Simulation summary

YSc8 [I4/mmm], (110) surface, 6.9 Å film by WC => average DOS within approximately ±0.2 eV of the Fermi level 2.600 states/eV per atom
Sc2GeN [P63/mmc], (11-20) surface, 8.0 Å film by DFT (LDA) => average DOS within approximately ±0.2 eV of the Fermi level 0.644 states/eV per atom